We ran DFT-HSE06 on SnAlZn2Ba in I4mm and found that its computed band-gap energy is 0.0 eV. We ran DFT-HSE06 on ZnCd3Se4 in P3m1 (in the unit cell of Cd3ZnS4) and found that its computed band-gap energy is 2.0 eV. In the lab, unstrained TiCo (Pm-3m) shows a band gap of 0 eV (a metal, no gap). We ran PBEsol+DMFT on TiCo in P4/mmm (in the unit cell of CoMn) and found that its computed band-gap energy is 0.0 eV. We ran HSE12 on Al2GaP2Sb in I-4m2 and found that its computed band-gap energy is 1.8 eV. As measured, unstrained HfSiO4 (amorphous) has a band gap of 6.0 eV. We ran DFT-PBEsol on HfSiO4 (hafnium orthosilicate) in I4_1/a (in the unit cell of HfGeO4) and found that its computed band-gap energy is 4.6 eV. We ran vdW-DF2 on La2GaAl2Ge in P-6m2 and found that its computed band-gap energy is 0.0 eV. We ran DFT (LDA) on ScBaSe2 in R-3m and found that its computed band-gap energy is 0.0 eV. When RuTiO3 in R-3 is calculated with B1WC, the computed band-gap energy is 1.5 eV. When SnMoW in I4/mmm is calculated with WC, the computed band-gap energy is 0.0 eV. When Zn3Hg2Cd3S8 in P3m1 ((0001)-plane biaxial strain: -2%) is calculated with DFT-HSE06, the computed band-gap energy is 1.5 eV. When Rb2CsAsF6 in R3 is calculated with mBEEF, the computed band-gap energy is 5.0 eV. We ran DFT-HSE06 on PtPd2V in P4/mmm ((100)-plane biaxial strain: -0.8%) and found that its computed band-gap energy is 0.0 eV.